Calculations on the Ca3Al2O6 (1 0 1) surface (space group I4/mmm) (t_film = 10.8 Å) with HISS yield a calculated smallest direct gap of 5.729 eV.